First-principles data

Formula	Space group	Method	Volume per atom [Å3/atom]
V2CP2	#12	DFT (LDA)	11.1